{"compound": "C1 Hf1 N5 V5", "space_group": "P3m1", "method": "PBE", "remark": "doubtful: it includes the strain energy of another functional's geometry", "ΔE_f [eV atom⁻¹]": -1.02}